First-principles data

A Sb dopant on a Ga site (Sb_{Ga}) in α-Ga2O3 (net charge +2 e) was studied in HSE06 (partly with r2SCAN force constants) + T-matrix (remark: not checked against measurements; the defect's scattering is probably a little low; a charged defect's resonance can depend on the cell's size), where its lowest-lying phonon scattering resonance frequency, phase-shift derived, sharp or broad equals 4.1 THz.
Within DFT (r2SCAN), a Ga atom (bonded to 4 O; 2.51 Å from the defect) at interstitial H (charge -1; as H on metal; nearest metals Ga at 1.7 Å, Zn at 1.7 Å, Ga at 2.5 Å, In at 3.5 Å and In at 3.6 Å) in amorphous 2:3:1 indium-gallium-zinc oxide (remark: such values missed their lab check; a learned potential made the glass; usually not the lowest form at this charge; includes a lasting rearrangement of the glass) is found to have a ⁷¹Ga quadrupolar coupling constant C_Q of -22.6 MHz and an asymmetry parameter of the nuclear quadrupole interaction of 0.83.